compound & space group & system & functional & remark & result \\
\hline
hydroxylated α-Al2O3(0001), with 15.3 bridging OH per nm² & - & gain peak (mostly the O-H stretch of hydrogen-bonded OH bonded to two Al; the higher in wavenumber of 2 such) in the infrared difference spectrum (after less before, reacting groups only, field normal to the surface, 20 cm-1 line width) of the step O-H* + Hf(MeCp)2Me(OMe) → O-Hf(MeCp)2(OMe)* + CH4, 1.4 nm² cell & r2SCAN+rVV10 & such values missed their lab check in r2SCAN+rVV10; the product may have lower forms & harmonic frequency ω 3702 cm^-1 \\
a-In–Ga–Zn–O with cation ratio In:Ga:Zn = 5:1:3 & - & O atom (neighbours Ga at 1.83 Å (which has 4 O), Zn at 1.96 Å (4 O), In at 2.19 Å (6 O), In at 2.40 Å (6 O)), sample 1, generated by quenching, no defect introduced, smeared by 1 eV, energy axis anchored to the peak position measured for ZnO & r2SCAN with a full core hole & such values missed their lab check; a learned potential made the glass & oxygen K-edge photoabsorption onset (defined by σ reaching 0.25 Mb) 532.55 eV; center of mass of the O K-edge XAS spectrum between 528 and 548 eV 538.59 eV; photon energy of the 1st of 3 absorption maxima at the oxygen K edge 534.0 eV; O K-edge XAS peak position (peak 2 of 3) 536.8 eV; O K-edge absorption peak energy (3rd of 3 peaks) 539.7 eV \\
a-Ga$_2$O$_3$ & - & Ga atom (bonded to 4 O at 1.84 to 1.86 Å), defect-free, melt-quenched sample 4 & r2SCAN with semicore states & such values missed their lab check; a learned potential made the glass & ⁷¹Ga NMR quadrupolar coupling parameter C_Q 14.3 MHz \\
a-In–Ga–Zn–O with cation ratio In:Ga:Zn = 5:1:6 & - & O atom (bonded to 1 In, 1 Ga and 1 Zn; to 1 In, 1 Ga and 2 Zn without the defect; 2.90 Å from the defect) at interstitial H (charge -1; as a hydroxyl; nearest metals Zn at 2.3 Å, Zn at 2.3 Å, Zn at 2.5 Å, In at 2.6 Å and Ga at 2.7 Å) & HSE06 on r2SCAN geometries & such values missed their lab check; a learned potential made the glass; it may ionize in a larger cell; metals trap two of the electrons, and in HSE06 such forms are almost never as stable as charge +1; includes a lasting rearrangement of the glass & nuclear quadrupole coupling constant C_Q of ¹⁷O 5.36 MHz \\
antipolar orthorhombic (Pbca) ZrO2 with Si on 6.25% of the cation sites, with the dopants filling adjacent cation planes in turn, normal to the polar phase's c axis & - & no applied stress or strain, modeled with a Zr$_{30}$Si$_2$O$_{64}$ cell & r2SCAN+rVV10 & - & average AIM (Bader) charge of Si 3.30 e; average AIM (Bader) charge of Zr 2.69 e; average AIM (Bader) charge of O -1.36 e \\
C11b WSi$_2$ (9 $\bar{1}$ 2)/(0 1 $\bar{5}$) 91° asymmetric grain boundary & - & - & DFT (r2SCAN) & not checked against measurements; a lower structure may exist & grain boundary energy 2.27 J/m2 \\
Ru(cyclo[CH2CHCHCHCHCH])(CO)3 adsorbed on Ru(0001) precovered with 7.5 CO per nm² & - & cell cross-section 1.59 nm^2 & r2SCAN+rVV10//rev-vdW-DF2 & the same calculation in rev-vdW-DF2 missed its lab check on clean surfaces; an adsorbed state may be short-lived; it binds differently on the clean surface & shift in adsorption energy vs. the clean surface (positive if weaker) 0.82 eV \\
MoOI$_2$(ads) → MoOI(ads) + I(ads) on hexagonal MoSi$_2$(10$\bar{1}$1) (Si termination) & - & - & harmonic transition-state theory on r2SCAN+rVV10//rev-vdW-DF2 & the same calculation in rev-vdW-DF2 missed its lab check on barriers; the surface itself rearranges; the barrier may be too low, as DFT didn't follow the whole path & log10 of the reverse rate coefficient in s⁻¹ per surface site at 300 °C, for unit coverages of the reacting species 5.8 \\
one Pt atom on free-standing pristine monolayer 1T-PtSe2 & - & where it lands, in a periodic sheet of 48 atoms & r2SCAN+rVV10 & - & ε$_{HOMO}$ relative to E$_{vac}$ on the atom's side -5.60 eV; bottom empty electronic level, measured from the vacuum level on the side where the atom sits -4.65 eV \\
Pb$_5$Ba$_3$ & #63 & r2SCAN-relaxed structure, b < a < c & r2SCAN + Boltzmann transport with a constant mean free path & not checked against measurements & three-axis average of the transverse orbital MR at a field-mean free path product of 100 T nm 3.1 %; three-axis average of the transverse orbital MR at a field-mean free path product of 1000 T nm 84 %; longitudinal orbital MR (three-axis average, field × mean free path = 100 T nm) 2.0 %; longitudinal orbital MR (three-axis average, field × mean free path = 1000 T nm) 33 % \\
(010) 180° domain wall in orthorhombic Pca21 Zr$_{0.929}$Ti$_{0.071}$O$_2$ & - & opposite tetragonal pattern on the two sides, polar layers in registry, local Pbca structure, one random alloy configuration, 168-site supercell & LDA on r2SCAN+rVV10 geometries & not checked against measurements & domain wall energy -22 mJ/m²; mean barrier for the wall to move one step, held flat (with oxygen crossing the cation plane) 199 mJ/m² \\
gas-phase reaction MoOF4 + SiH(NH2)3 → MoH(O)F3 + SiF(NH2)3 & - & second reactant: a molecular model of a hydride on nitride; surface modeled: silicon nitride & PW6B95-D3(BJ)//ωB97X-D3(BJ) & not checked against measurements; another of the model's groups binds in the highest saddle, which may lie too low & H(TS) − H(separated reactants) at 298 K on the singlet (S = 0) surface 3.4 kJ/mol \\
the gas-phase reaction Al(CH3CH(CH2)CH3)2Cl → Al(CH3CH(CH2)CH3)(CH3)Cl + CH3CHCH2 & - & - & ωB97M-V//PBE0-D3(BJ) in PySCF & not checked against measurements & heat of reaction, ΔH, at 298 K 80.7 kJ/mol \\
pristine TiN(100) & - & reaction HfCp2Cl2 → C10H9Cl2Hf* + H* (by C-H scission, with the H going to the surface's N; HfCp2Cl2 = dichlorobis(cyclopentadienyl)hafnium), simulation cell cross-section 1.16 nm² & rev-vdW-DF2//r2SCAN+rVV10 & not checked against measurements & reaction energy to the adsorbed products, relative to the separated reactants -0.47 eV \\
gaseous MeCHO & - & name: acetaldehyde & CCSD(T)//ωB97X-D3(BJ) & - & vertical ionization potential 10.30 eV; adiabatic ionization energy 10.20 eV \\
amorphous SiO$_2$ with a methylated surface, used as a model of SiOCH, having 2.8 Si-CH$_3$ and 1.4 OH per square nanometer & - & bis(ethylcyclopentadienyl)ruthenium adsorbed on a full inhibitor layer of bis(dimethylamino)dimethylsilane (bound by SiMe2(NMe2)2 + H* → SiC4H12N* + C2H7N; 0.7 per nm²), simulation cell cross-section 1.45 nm² & transition-state theory on HSE06-D3(BJ)//r2SCAN+rVV10 & not checked against measurements; one patch of a glass that a learned potential made; the slab may have a lower form; with estimated vibrations & Arrhenius activation energy of molecular desorption at 250 °C 0.75 eV; lg(k$_{des}$/s⁻¹), molecular desorption, T = 150 °C 9.2; lg(k$_{des}$/s⁻¹), molecular desorption, T = 250 °C 11.0; lg(k$_{des}$/s⁻¹), molecular desorption, T = 350 °C 12.1 \\
dissociation of adsorbed Mo(OH) into adsorbed MoO and H on Mo(110) & - & - & rev-vdW-DF2 & - & length of the breaking O-H bond in the transition state 1.20 Å; imaginary frequency of the transition state (magnitude, rigid slab) 1285 cm^-1; Bader charge on the adsorbate in the transition state (net) -0.62 e; ZPE correction to the forward barrier -0.17 eV \\
orthorhombic perovskite lead zirconate & #55 & calcium replacing zirconium, chemical potentials referenced to the elemental phases & rev-vdW-DF2 with HSE06 band edges & not checked against measurements & defect formation energy E^f for a mid-gap Fermi level 2.76 eV; ground-state defect charge for E$_F$ − E$_V$ = E$_g$/2 -2 e \\
Si3N4 on Si(001) & - & Si atom (bonded to 4 N at 1.70 to 1.78 Å; 3.1 Å from the defect's centre; 1.6 Å into the amorphous Si3N4 from the interface) at interstitial H (charge +1; 1.5 Å into the amorphous Si3N4 from the interface) in a stack & r2SCAN ΔSCF on HSE06 geometries & atoms' shifts narrowly missed their lab check; one small model of the interface; the frozen core made Si's shifts 12% too large in test molecules & Si 2p CLS vs. the same atom with the defect absent 0.39 eV \\
WAl12 & Im-3 & r2SCAN structure & r2SCAN with spin–orbit coupling + Boltzmann transport with a constant mean free path & the same calculation in r2SCAN missed its lab check & weak-field ordinary Hall coefficient at 295 K -6.30 ×10⁻¹⁰ m³/C \\
otherwise H-passivated Si(001)-2×1 surface with non-rebonded SB steps & - & reaction SiH2Cl* + H* → SiH2* + HCl(g) (elimination from an adsorbed fragment; the group's Cl leaves with the other site's H) at two neighbouring atoms of a step's edge (Si-SiH2Cl and Si-H), periodic surface cell, 4.73 nm² & rev-vdW-DF2//r2SCAN+rVV10 & not checked against measurements & best-site reaction energy, products separated 1.88 eV \\
Pd2Al3 & P-3m1 & Pd-Al divacancy & DFT (r2SCAN) & not checked against measurements & E$_b$ (positive means attraction) for Al vacancy and Pd vacancy 0.27 eV \\
gas-phase dissociative electron attachment e⁻ + GaMe2(OCH2CF3) → GaMe(OCH2CF3) + CH3⁻ & - & - & ωB97M-V//ωB97X-D3(BJ) & not checked against measurements & 0 K thermochemical limit for the reaction 3.19 eV \\
pair of neutral Cu and Sb atoms in vacuum & - & lowest state found, a positive value means Sb is the positive end of the dipole & scalar-relativistic r2SCAN & - & dipole moment at R = 0.3 Å -1.98 D; dipole moment at R = 0.35 Å 1.33 D; dipole moment at R = 0.4 Å 0.48 D; dipole moment at R = 0.45 Å -1.30 D; dipole moment at R = 0.5 Å -0.98 D; dipole moment at R = 0.6 Å -1.74 D \\
dissociation of adsorbed NH$_2$ into adsorbed NH and H on Ir(111) & - & - & harmonic transition-state theory on r2SCAN+rVV10//rev-vdW-DF2 & the same calculation in rev-vdW-DF2 missed its lab check on barriers & log10(k$_1$/s⁻¹), forward step, T = 200 °C 3.7; log10(k$_1$/s⁻¹), forward step, T = 300 °C 5.4; log10(k$_1$/s⁻¹), forward step, T = 400 °C 6.6; log10 of the reverse rate coefficient in s⁻¹ per surface site at 300 °C, for unit coverages of the reacting species 1.9 \\
MgAl2O4 spinel & Fd-3m & N on O's site & DFT (r2SCAN) & - & net atomic charge of N from Bader analysis, defect charge state +4 0.01 e; net atomic charge of N from Bader analysis, defect charge state +3 -0.45 e; net atomic charge of N from Bader analysis, defect charge state +2 -0.77 e; net atomic charge of N from Bader analysis, defect charge state +1 -1.13 e; net atomic charge of N from Bader analysis, defect charge state 0 -1.81 e; net atomic charge of N from Bader analysis, defect charge state -1 -2.43 e \\
a-In–Ga–Zn–O with cation ratio In:Ga:Zn = 1:4:1 & - & Ga atom (neighbours O at 1.83, 1.96, 1.98 and 2.05 Å; H at 1.67 Å; nearest metal Zn at 2.99 Å; 1.67 Å from the defect) at an O vacancy holding one H (charge -1; as H on metal; the missing O was bonded to 3 Ga; nearest metals Ga at 1.8 Å, Ga at 2.0 Å, Ga at 2.3 Å, In at 2.8 Å and Ga at 2.9 Å) & LAK ΔSCF on r2SCAN geometries & not checked against measurements; a learned potential made the glass; metals trap two of the electrons, and in HSE06 such forms are almost never as stable as charge +1; includes a lasting rearrangement of the glass; without the cell's charged background, about 0.2 eV higher per unit of positive charge & XPS chemical shift ΔE$_b$ of the Ga 2p level relative to its mean in the defect-free film 0.37 eV \\
substrate-free ZrO$_2$ film with a thickness of 2 cation layers, cut parallel to the (111) plane of the polar Pca21 crystal & - & 4 adsorbed H$_2$O per face in a 46 Å² cell, negative face given 1 H⁺ taken from the positive face, polar direction c & one-shot HSE06 on r2SCAN+rVV10 orbitals and geometries & not checked against measurements & surface energy per unit area (mean of both faces, relative to the crystal and free H2O at 0 K) -0.19 J/m2; formation energy relative to monoclinic P21/c bulk and gas-phase H$_2$O at 0 K -73.1 meV per cation; bulk energy of the parent phase with respect to monoclinic P21/c bulk 62.4 meV per cation; cumulative H$_2$O adsorption energy per cell on the initially bare film (negative if energetically favoured) -7.549 eV \\
octahedral-to-trigonal-bipyramidal conversion of singlet [SnCl(OH)$_4$(H$_2$O)]⁻ into singlet [SnCl(OH)$_4$]⁻ in water & - & any H2O consumed or released counted as liquid water & ωB97M-V/SMD//B3LYP-D4 with 12 explicit outer waters and a learned potential's vibrations & not checked against measurements; unsure by about 10 kJ/mol & ΔG°(25 °C) 38.0 kJ/mol \\
bulk InAs (F-43m) in which 3.12% of the indium sites are occupied by silicon (impurity density 5.6×10²⁰ cm⁻³) & - & neutral dopants in a periodic supercell, lattice constants fixed at the undoped r2SCAN+rVV10 values, without SOC & TASK on r2SCAN geometries & the same calculation in HSE06 missed its lab check; the sampled k-points may miss some valleys & upward shift of the absorption onset energy (pristine host, same electron density, uniform neutralising background) 1.363 eV; optical effective mass of the undoped host with the same number of electrons added in a jellium background 0.261 m_0; unscreened ω$_p$ of the jellium-compensated pristine host at equal electron concentration 1.71 eV \\
a-In–Ga–Zn–O with cation ratio In:Ga:Zn = 1:2:1 & - & O atom (neighbours Ga at 1.85 Å (which has 4 O), Zn at 1.94 Å (5 O), In at 2.10 Å (6 O); H at 2.10 Å; 2.1 Å from the defect) at interstitial H (charge 0; as unbonded H; nearest metals Zn at 2.3 Å, Ga at 2.5 Å, Zn at 2.7 Å, Ga at 2.7 Å and In at 2.7 Å) & HSE06 on r2SCAN geometries & a learned potential made the glass; this form is never the stable one in HSE06 & integrated s spin density within the atom's PAW sphere 0.008 electrons; p-projected spin density integrated over the atomic PAW sphere 0.084 electrons \\
antipolar orthorhombic Pbca Hf$_{0.5}$Zr$_{0.5}$O$_2$ & - & ε$_{xx}$ = ε$_{yy}$ = -1% referred to the polar phase's (001) plane, this phase's own lowest-energy orientation, one SQS realization, Hf$_{16}$Zr$_{16}$O$_{64}$ & DFT-PBEsol & not checked against measurements & relative energy with respect to the ferroelectric Pca2_1 film -19.2 meV per formula unit \\